hybrid DFT (HSE06) run on Ca2N [R-3m], r2SCAN structure (remark: without dispersion, so weakly bound layers or chains may lie too far apart) finished: ballistic conductance per unit area across the (0001) plane = 0.0673 ×10¹⁵ S/m², ballistic conductance per unit area across the (10-10) plane = 0.287 ×10¹⁵ S/m², ballistic conductance per unit area across the (11-20) plane = 0.289 ×10¹⁵ S/m², ballistic conductance per unit area across the (10-11) plane = 0.284 ×10¹⁵ S/m²
DFT (r2SCAN) run on Pd2Ga [Pnma], r2SCAN structure, axes b < a < c finished: ballistic conductance per unit area across the (001) plane = 0.639 ×10¹⁵ S/m², ballistic conductance per unit area across the (100) plane = 0.429 ×10¹⁵ S/m², ballistic conductance per unit area across the (010) plane = 0.609 ×10¹⁵ S/m², ballistic conductance per unit area across the (110) plane = 0.557 ×10¹⁵ S/m², ballistic conductance per unit area across the (101) plane = 0.513 ×10¹⁵ S/m², ballistic conductance per unit area across the (011) plane = 0.645 ×10¹⁵ S/m²
r²SCAN+SOC run on LuAu3 [Pmmn], r2SCAN structure, axes a < c < b finished: ballistic conductance per unit area across the (001) plane = 0.396 ×10¹⁵ S/m², ballistic conductance per unit area across the (100) plane = 0.545 ×10¹⁵ S/m², ballistic conductance per unit area across the (010) plane = 0.552 ×10¹⁵ S/m², ballistic conductance per unit area across the (110) plane = 0.542 ×10¹⁵ S/m², ballistic conductance per unit area across the (101) plane = 0.504 ×10¹⁵ S/m², ballistic conductance per unit area across the (011) plane = 0.503 ×10¹⁵ S/m²
DFT (PBEsol) run on Li2AuBi [F-43m], r2SCAN structure (remark: the lattice has imaginary phonons at 295 K in one or more functionals) finished: ballistic conductance per unit area across the (001) plane = 0.231 ×10¹⁵ S/m², ballistic conductance per unit area across the (110) plane = 0.214 ×10¹⁵ S/m², ballistic conductance per unit area across the (111) plane = 0.214 ×10¹⁵ S/m²
r²SCAN+SOC run on Li3Au [Fm-3m], r2SCAN structure (remark: the lattice has imaginary phonons at 295 K in one or more functionals) finished: ballistic conductance per unit area across the (001) plane = 0.595 ×10¹⁵ S/m², ballistic conductance per unit area across the (110) plane = 0.548 ×10¹⁵ S/m², ballistic conductance per unit area across the (111) plane = 0.587 ×10¹⁵ S/m²
hybrid DFT (HSE06) run on α-calcium, r2SCAN structure finished: ballistic conductance per unit area across the (001) plane = 0.602 ×10¹⁵ S/m², ballistic conductance per unit area across the (110) plane = 0.574 ×10¹⁵ S/m², ballistic conductance per unit area across the (111) plane = 0.567 ×10¹⁵ S/m²
r²SCAN+SOC run on Hf2Ni3Si4 [Cmce], r2SCAN structure, axes a < c < b finished: ballistic conductance per unit area across the (001) plane = 0.380 ×10¹⁵ S/m², ballistic conductance per unit area across the (100) plane = 0.448 ×10¹⁵ S/m², ballistic conductance per unit area across the (010) plane = 0.239 ×10¹⁵ S/m², ballistic conductance per unit area across the (110) plane = 0.436 ×10¹⁵ S/m², ballistic conductance per unit area across the (101) plane = 0.426 ×10¹⁵ S/m², ballistic conductance per unit area across the (011) plane = 0.361 ×10¹⁵ S/m²
LAK run on HfReSi [P-62m], r2SCAN structure finished: ballistic conductance per unit area across the (0001) plane = 0.295 ×10¹⁵ S/m², ballistic conductance per unit area across the (10-10) plane = 0.143 ×10¹⁵ S/m², ballistic conductance per unit area across the (11-20) plane = 0.149 ×10¹⁵ S/m², ballistic conductance per unit area across the (10-11) plane = 0.273 ×10¹⁵ S/m²